Q: What does Stillinger-Weber (force field) give for ordered Cd₀.₇₅Hg₀.₂₅Te₀.₅Se₀.₅ (space group Pm, No. 6)?
A: The shear modulus (Hill average) is 22.29 GPa and the Young's modulus (Hill average) is 57.78 GPa.

Task: estimate the PBEsol+U+D3 result for CuSO₃ (space group P2₁/m, No. 11) (remark: doubtful).
Answer: hole mass (harmonic mean over directions) 0.898 m_e

Task: estimate the DFT-r2SCAN result for NiAg (space group R-3m) (+1% biaxial strain in the (11-20) plane) (remark: doubtful: it includes the strain energy of another functional's geometry).
Answer: energy relative to the unstrained cell 6.605 meV/atom

Task: estimate the LDA (VWN) result for NaTl-type LiZn (space group Fd3̄m, No. 227).
Answer: density of states within about 0.2 eV of the Fermi level 0.319 states/eV per atom and mean Fermi velocity 9.805 10⁵ m/s